Calculated properties

r²SCAN+rVV10 gives a surface Pt atom (bonded to 9 Pt, and to Cl of the adsorbate; level with the adsorbate-free surface's top heavy atom; one of 3 alike) beside reacted Si2Cl6 (split into Cl3Si (on Pt), Cl2Si (on Pt) and Cl (on Pt)) on pristine platinum (111) substrate (coverage 0.94 × 10¹⁴ cm⁻²) (remark: other products may be lower) a shortest Pt–Pt bond length of 2.69 Å, a maximum bond distance r_max(Pt–Pt) of 2.97 Å and a Pt–Cl(ads) bond length of 2.46 Å.

r2SCAN predicts that an In atom (bonded to 6 O; 3.55 Å from the defect) at interstitial H (charge -1; as H on metal; nearest metals In at 1.9 Å, In at 1.9 Å, In at 3.1 Å, In at 3.3 Å and Zn at 3.4 Å) in amorphous In-Zn-O with In:Zn = 5:1 (remark: such values missed their lab check, which had only other elements; a learned potential made the glass; usually not the lowest form at this charge) has a C_Q(¹¹⁵In) of -265 MHz and an asymmetry ηQ of the quadrupole coupling tensor of 0.30.

PBEsol on HSE06 geometries gives an O vacancy (charge +2; 5.1 Å into the amorphous SiO2 from the interface; nearest its centre are O at 2.2 Å, O at 2.4 Å and Si at 2.5 Å) in a stack of SiO2/Si3N4 interface (remark: atoms' shifts narrowly missed their lab check; one small model of the interface) a defect-induced initial-state O 1s CLS of a single atom at 3.7 Å from the centre of the defect of 0.77 eV, a defect-induced initial-state Si 2p CLS of a single atom at 3.8 Å from the centre of the defect of 1.99 eV, a defect-induced initial-state O 1s CLS of a single atom at 3.8 Å from the centre of the defect of 0.99 eV, a defect-induced initial-state O 1s CLS of a single atom at 4.0 Å from the centre of the defect of 0.92 eV and a defect-induced initial-state Si 2p CLS of a single atom at 4.1 Å from the centre of the defect of 1.35 eV.

r2SCAN gives a Zn atom (neighbours O at 1.97, 1.98, 1.99 and 2.01 Å; nearest metal Ga at 2.83 Å; 5.25 Å from the defect) at an O vacancy with one H 2.2 Å away (charge 0; as H on metal; the missing O was bonded to 4 Zn; the metals nearest to the vacant site are Zn at 1.5 Å, Zn at 2.3 Å, Zn at 2.9 Å, Zn at 3.1 Å and Zn at 3.2 Å) in amorphous indium gallium zinc oxide with an atomic ratio of In:Ga:Zn = 1:1:4 (remark: a learned potential made the glass; it may ionize in a larger cell; this form is never the stable one in HSE06) a s-channel spin population in the atom's projector augmented-wave sphere of 0.006 electrons, a spin-up minus spin-down p occupancy of the atom's PAW sphere of 0.004 electrons and a net spin of d character in the atom's projector augmented-wave sphere of 0.000 electrons.

G0W0@ωB97X-D3(BJ)//ωB97X-D3(BJ) predicts that gaseous SiMeCl2 (name: dichloro(methyl)silicon) (remark: not checked against measurements) has a binding energy of the occupied level numbered 1 from the HOMO, degenerate sets counted once of 8.8 eV, a binding energy of the occupied level numbered 2 from the HOMO, degenerate sets counted once of 11.9 eV, a binding energy of the occupied level numbered 3 from the HOMO, degenerate sets counted once of 12.2 eV, a binding energy of the occupied level numbered 4 from the HOMO, degenerate sets counted once of 12.7 eV, a binding energy of the occupied level numbered 5 from the HOMO, degenerate sets counted once of 13.1 eV and a binding energy of the occupied level numbered 6 from the HOMO, degenerate sets counted once of 13.6 eV.

HSE06 gives a near-interface N vacancy with incorporated Cl in the Si2N2O/Si(001) stack (at a depth of 0.2 Å in the Si from interface 1) (remark: one site in one model; this method missed its lab check) a trap energy ET − EV for the +2/+1 transition, referenced to the Si valence band of 0.26 eV and a trap energy ET − EV for the +1/0 transition, referenced to the Si valence band of 0.71 eV.

r2SCAN predicts that a Ga atom (bonded to 4 O; 3.69 Å from the defect) at an O vacancy with one H 2.3 Å away (charge -1; as H on metal; the missing O was bonded to 1 In, 1 Ga and 1 Zn; the metals nearest to the vacant site are Ga at 1.6 Å, In at 1.8 Å, Zn at 2.6 Å, Zn at 2.9 Å and Ga at 3.4 Å) in amorphous indium gallium zinc oxide with an atomic ratio of In:Ga:Zn = 2:1:1 (remark: not checked against measurements; a learned potential made the glass; metals trap two of the electrons, and in HSE06 such forms are almost never as stable as charge +1; without the cell's charged background, about 0.2 eV higher per unit of positive charge; with the core hole its sign may differ) has an initial-state Ga 1s core-level binding energy shift relative to the Ga average in the defect-free film of 0.05 eV and a Ga 1s BE shift (initial state only, same atom, defective minus pristine) of -0.08 eV.

TASK gives a near-interface Si vacancy bearing 4 H atoms in the Si3N4/Si(001) stack (at a depth of 1.2 Å in the Si from interface 1) (remark: one site in one model; one charge is only metastable; a nearby site is lower; a lower state of another sort isn't counted; includes a wider rearrangement of the stack; its depth differs with its charge; the same calculation in HSE06 missed its lab check) a trap energy ET − EV for the +2/+1 transition, referenced to the Si valence band of -1.07 eV.

LC-ωPBE-D3(BJ)/SMD//B3LYP-D4 predicts that the aqueous cleavage of the Si-O bond of Si(OH)2-O in the ring Si(OH)2O(SiH2O)3 (a cluster model of SiO2) by HF with HCl (1 M pre-complexed etchant, +3 explicit H2O, associative route) (remark: this method missed its lab check) has a ΔG‡ at 25 °C (maximum rise in G from the reactants or any prior minimum) of 58.4 kJ mol⁻¹ and a log10 of the per-bond transition state theory rate in s⁻¹ at 25 °C with 1 M preformed etchant complex of 2.6.

r2SCAN predicts that wurtzite Zn0.67Mg0.33O with Ca on 4.17% of the cation sites (stress-free, one quasi-random Zn30Mg16Ca2O48 cell, uniform polarization reversal through the layered hexagonal structure) (remark: the same calculation in r2SCAN+rVV10 missed its lab check; real films switch at far lower fields) has an intrinsic coercive field from the maximum slope of the switching path, forward of 11.8 MV/cm and a theoretical intrinsic coercivity from the steepest slope of the polarization-reversal path, backward of 11.8 MV/cm.

HSE06 gives the Mg_Al–Hf_Al pair in w-AlN (charge +1, spin 1/2, about Cs symmetry, nucleus: Al with 4 N at 1.89 to 1.90 Å, 2.85 Å from the atom with the most spin) a ²⁷Al nuclear quadrupole coupling constant (NQCC) of 1.28 MHz, an asymmetry of the EFG tensor of 0.19, a spin density integrated over the atom's Voronoi cell of -0.005 electrons, a net s-electron spin within the atom's projector augmented-wave sphere of 0.001 electrons, a site-projected net spin of p character (PAW sphere) of -0.002 electrons and a d contribution to the site's PAW-sphere spin magnetisation of -0.001 electrons.

rev-vdW-DF2 on r²SCAN+rVV10 geometries predicts that one NO molecule in normal-density amorphous SiO2 generated by bond switching (at one cell's bottleneck, in a ring of 7 Si and 7 O atoms, centred 2.33 Å from the nearest atom of the undisturbed glass, closest contact N to O 2.56 Å) (remark: not checked against measurements; the glass is a bond-switching model; the search can miss sites where the gas takes an electron or reacts) has an overall permeation barrier along the optimal minimum-energy path (MEP) through the glass, referenced to the isolated gas species of 0.53 eV and a migration barrier from the lowest-energy site to the highest saddle point on the most favorable path through the glass of 0.79 eV.

r²SCAN+rVV10 gives one Zr atom on free-standing graphene with a single C vacancy whose 3 rim atoms are replaced by N (at its deepest site) (remark: the spin state depends on the k-mesh) a Zr magnetic moment (Hirshfeld) of 0.52 μ_B and a total spin moment of the cell of 0.0 μ_B.

PBEsol predicts that SnS-type Ge2STe monolayer, GeS side up and GeTe side down (geometry optimization started from a polar phase) (remark: not checked against measurements; the polarization's branch is taken from another method; another form is lower than the polar one) has an in-plane 2D polarization of 355 pC/m and a mean effective charge of a metal cation over its polar off-centre shift of 5.3 e.

PBEsol ΔSCF on r²SCAN+rVV10 geometries predicts that a Hf atom (in C9H23HfN3; bonded to 3 N, and to 2 O of the surface) of the adsorbed product of the step O-Hf(NEtMe)3* + O → O-Hf(NEtMe)2(NMeCHMe)* + OH (earlier: Hf(NEtMe)4 binds at O-H and loses NEtMe as HNEtMe) on hydroxylated monoclinic HfO2(-111), with 2.3 terminal OH and 2.3 bridging OH per nm² (coverage 0.76 per nm²) (remark: its lab check passed, but had no case like this; the product may have lower forms; less sure for a transition metal in a compound) has a ΔBE(Hf 4f7/2) vs. the substrate peak of -0.93 eV.

r2SCAN gives Ge substituted at the Nb position in non-crystalline NbN (site average) (remark: not checked against measurements; a learned potential made the glass) a ΔE_sub, reference: bulk Ge, bulk Nb of 2.92 eV.

PBE0-D3(BJ)//ωB97X-D3(BJ) gives the gas-phase reaction Ti(CH3O)Cl3 + CH3OH → Ti(CH3O)2Cl2 + HCl (remark: the same calculation in ωB97M-V missed its lab check on activation energies) a ΔH‡(298 K) relative to separated reactants on the singlet surface of 12.9 kJ mol⁻¹.

PBEsol on HSE06 geometries gives Co on Sn's site in rutile SnO2 (P42/mnm) (charge -1, spin 2, about D2h symmetry, nucleus: Co with 6 O at 2.01 to 2.04 Å, part of the defect and with the most spin) (remark: not checked against measurements) a ⁵⁹Co nuclear quadrupole coupling constant of 184 MHz.

r²SCAN+rVV10 gives NiSi(010) (Pnma, b < a and b < c) with 0.9 O atoms per nm² adsorbed on the clean surface (cell area 1.13 nm²) (remark: a rebuilt layer, which a real surface needn't reach; the starting surface has a lower form) a work function of 4.98 eV and a ΔWF vs. unmodified surface of 0.20 eV.

DD-RSH-CAM predicts that interstitial Si in zinc-blende ZnS (F-43m) (remark: a lower state may be missing; this method missed its lab check) has an ε(-1/0) − Ev of 3.36 eV and an Ec − ε(-1/0) of 0.74 eV.

r2SCAN gives AlN (P63mc) with C on 6.25% of the Al sites (3.0×10²¹ cm⁻³) (periodic array of neutral dopants, at the undoped r2SCAN lattice, site symmetry m, no spin-orbit coupling) (remark: not checked against measurements) a change in energy with doping of the lowest level split from the top of the valence band, for majority spin of -0.073 eV, a share of the majority-spin VBM spectral weight carried by the lowest split level of 67 %, a majority-spin VB edge shift (doped − undoped), second-lowest split level of 0.516 eV and a spectral weight of the second-lowest VBM-derived level (majority spin) of 16 %.

ωB97X-D3(BJ) predicts that gaseous Pt(CO)3(NMe3)⁻ (doublet, in loosely held pieces, anion of: tricarbonyl(trimethylamine)platinum) has a smallest Pt–C separation of 1.905 Å and a Pt-N internuclear distance of 4.722 Å.

HSE06 (relaxed in HSE06) gives fluorine interstitial (F_i) in amorphous Ga2O3 (site average) (remark: a learned potential made the glass; not checked against measurements; a lower hop is often missed; one hop doesn't show how mobile it is) a minimum F jump barrier, charge state -1 of 0.98 eV.

HSE06 on r²SCAN geometries gives an In atom (bonded to 5 O at 2.06 to 2.17 Å) in amorphous In-Zn oxide (In:Zn = 1:1) (defect-free, quenched sample 5) (remark: such values missed their lab check, which had only other elements; a learned potential made the glass) a C_Q(¹¹⁵In) of -77 MHz.

RPBE + transition-state theory with a kT/h prefactor gives an oxygen vacancy near the a-SiO2/β-Ga2O3(-201) interface (5.1 Å into the amorphous SiO2 from interface 1, total charge 0, reaction: Si-Si + a free H atom → Si• + H-Si, or a bridge of H) (remark: one path at one site in one model; not checked against measurements) a log10 of the ZPE-corrected reverse rate constant in s⁻¹ at 125 °C of 0.4 and a log10 of the ZPE-corrected reverse rate constant in s⁻¹ at 400 °C of 5.7.

binary-encounter-Bethe (BEB) theory on G0W0 levels//ωB97X-D3(BJ) predicts that gaseous BMe(NH3) (name: ammine(methyl)boron) (remark: not checked against measurements) has an electron energy at the peak of the ionisation cross section of 62 eV.

rev-vdW-DF2//r²SCAN+rVV10 gives the reaction HCl(g) → HCl(surface, split or whole) on HCl adsorbed on clean Ge(100)-p(2×2) with tilted dimers, 6.3 molecules nm⁻² (cell area 1.28 nm²) (remark: r2SCAN+rVV10 missed its lab check on metals; a rebuilt layer, which a real surface needn't reach) an avg. reaction energy, initial coverage 4.7 nm⁻², final coverage as stated of -0.39 eV.

DD-PBE0 on HSE06 geometries predicts that the N_O–Cl_O pair in monoclinic ZrO2 (charge +1, spin 1/2, on the O site with 3 Zr at a mean 2.09 Å and the O site with 3 Zr at a mean 2.09 Å, about C1 symmetry, nucleus: Zr with 6 O at 2.06 to 2.30 Å and 1 N at 2.16 Å, 2.16 Å from the atom with the most spin) (remark: this charge is never the stable one) has a CQ(⁹¹Zr) of -23.6 MHz and a spin density integrated over the atom's Voronoi cell of 0.007 electrons.

r2SCAN gives In on Si's site near the interface of amorphous SiO2 on amorphous InGaZnO4 (0.9 Å into the amorphous SiO2 from interface 2, at a site bonded to 4 O) (remark: one site in one model; shallow levels aren't counted; includes a wider rearrangement of the stack) a stable charge state q at EF = EV (amorphous InGaZnO4) of 0.00 e and a stable defect charge for the Fermi level at the bottom of the conduction band of amorphous InGaZnO4 of -1 e.

r2SCAN predicts that an O atom (bonded to 3 In and 1 Zn; 2.78 Å from the defect) at an O vacancy (charge +2; the missing O was bonded to 2 In and 1 Zn; nearest metals Zn at 1.7 Å, In at 2.5 Å, In at 2.6 Å, In at 3.4 Å and In at 3.5 Å) in amorphous indium gallium zinc oxide with an atomic ratio of In:Ga:Zn = 10:1:1 (remark: such values missed their lab check; a learned potential made the glass) has a ¹⁷O quadrupole coupling constant (C_Q) of -2.97 MHz and an asymmetry ηQ of the quadrupole coupling tensor of 0.19.

r2SCAN predicts that InAlP2 (P-4m2) with C on 3.12% of the P sites (6.8×10²⁰ cm⁻³) (ordered alloy, periodic array of neutral dopants, at the undoped r2SCAN lattice) (remark: the same calculation in HSE06 missed its lab check) has a spin-orbit correction to the optical mass of the rigid-band host at equal hole concentration of 3 %.

r2SCAN predicts that a free-standing (111) nanofilm (thickness 3.07 nm) of Al3Sc (#221) (13-atomic-layer slab, ordered F adsorption on the top side at 3.5 × 10¹⁴ atoms/cm², conduction along [10-1] at 300 K, site-projected within atomic spheres) has a percentage of ballistic conductance due to states more than 75% localized within 5 Å of the surface of 4 %.